DFT results

SevenNet-l3i5 (machine-learned potential) run on MgAg (R-3m), -3% biaxial strain in the (0001) plane finished: strain energy Es = 9.175 meV/atom, ⟨σ∥⟩ (tension positive) = -2.744 GPa
PET-OMat-S (machine-learned potential) run on cubic ferrous oxide (Fm-3m, cubic), under biaxial strain of +2% in the (001) plane, other dimensions fixed finished: strain energy Es = 5.994 meV/atom, ⟨σ∥⟩ (tension positive) = 4.231 GPa
PET-OMAD-S (machine-learned potential) run on rhombohedral TlSbPBr (R3m, rhombohedral), biaxially strained by +1.6% in the (0001) plane finished: strain energy Es = 1.758 meV/atom, ⟨σ∥⟩ (tension positive) = 0.631 GPa
MACE-MPA-0 (machine-learned potential) run on rhombohedral La3YO6 (R-3, rhombohedral), under biaxial strain of -3% in the (0001) plane, other dimensions fixed finished: strain energy Es = 27.19 meV/atom, ⟨σ∥⟩ (tension positive) = -8.601 GPa
PET-OMat-S (machine-learned potential) run on rhombohedral Mn2Ir4HgGe (R-3m, rhombohedral), biaxially strained by -1.5% in the (0001) plane finished: strain energy Es = 6.951 meV/atom, ⟨σ∥⟩ (tension positive) = -4.932 GPa
DFT (PBEsol) run on B4 magnesium sulphide, biaxially strained by +1.6% in the (0001) plane finished: strain energy Es = 2.925 meV/atom, ⟨σ∥⟩ (tension positive) = 1.273 GPa
DFT (r2SCAN) run on hexagonal tungsten dinitride (P-6m2, hexagonal), [1-100] axis strained uniaxially by +1% finished: strain energy Es = 1.569 meV/atom, uniaxial stress (+ tensile, − compressive) = 5.254 GPa
DFT (PBEsol) run on trigonal In6AsSb5 (P3m1, trigonal), biaxially strained by +2% in the (0001) plane finished: strain energy Es = 7.048 meV/atom, ⟨σ∥⟩ (tension positive) = 1.646 GPa
MACE-MPA-0+D3(BJ) (machine-learned potential) run on CdI2-type hafnium diselenide, [11-20]–[0001] shear strain: +3.6% finished: strain energy Es = 1.300 meV/atom, shear stress = 0.487 GPa
MACE-MPA-0 (machine-learned potential) run on tetragonal CuVOTe (P4/nmm, tetragonal), biaxially strained by -0.5% in the (001) plane finished: strain energy Es = 0.320 meV/atom, ⟨σ∥⟩ (tension positive) = -0.613 GPa
DFT (PBEsol) run on PbSe, sheet, +4.8% biaxial strain in its plane finished: strain energy Es = 47.22 meV/atom, mean in-plane stress (σxx + σyy)/2 (negative in compression) = 2.944 N/m
WC run on rhombohedral Ba2BiSbO6 (R-3, rhombohedral), biaxially strained by +1.6% in the (10-10) plane finished: strain energy Es = 0.879 meV/atom, ⟨σ∥⟩ (tension positive) = 1.607 GPa
DFT (PBE) run on monoclinic Ge2Si (C2/m, monoclinic), biaxially strained by +1% in the (001) plane finished: strain energy Es = 2.097 meV/atom, ⟨σ∥⟩ (tension positive) = 1.462 GPa
DFT (PBE) run on cubic zinc phosphide (Ia-3, cubic), under biaxial strain of +3% in the (001) plane, other dimensions fixed finished: strain energy Es = 13.80 meV/atom, ⟨σ∥⟩ (tension positive) = 3.818 GPa
PBE+D3(BJ) run on trigonal Ga2Al2Sb3P (P3m1, trigonal), biaxially strained by -3% in the (0001) plane (remark: doubtful: it includes the strain energy of another functional's geometry) finished: strain energy Es = 27.02 meV/atom
PET-OMat-S (machine-learned potential) run on rhombohedral Ga2TeSe (R-3m, rhombohedral), under biaxial strain of +2% in the (11-20) plane, other dimensions fixed finished: strain energy Es = 5.914 meV/atom, ⟨σ∥⟩ (tension positive) = 1.981 GPa